| formula | system | theory | remark | ΔBE(Cr 2p3/2) vs. Cr bonded to 6 C in gas-phase Cr(CO)6, after adding the work function Φ of the adsorbate-free surface [eV] |
|---|---|---|---|---|
| bare NiAl(110) | Cr atom (bonded to 6 C) of intact adsorbed Cr(CO)6, coverage 1.08 per nm² | RPBE ΔSCF on r²SCAN+rVV10 geometries | not checked against measurements; at best metastable, as a reacted form is lower; less sure for a transition metal in a compound | -2.01 |